Calculated properties

We ran HSE06+SOC on Ag2TeS (#36) and found that its σ_a/τ (undoped, 300 K) is 7.6 ×10¹⁸ per Ω m s, its σ_a/τ (undoped, 600 K) is 11 ×10¹⁸ per Ω m s, its σ_a/τ (undoped, 900 K) is 15 ×10¹⁸ per Ω m s, its intrinsic σ/τ along b at 300 K is 8.3 ×10¹⁸ per Ω m s, its intrinsic σ/τ along b at 600 K is 10 ×10¹⁸ per Ω m s and its intrinsic σ/τ along b at 900 K is 14 ×10¹⁸ per Ω m s.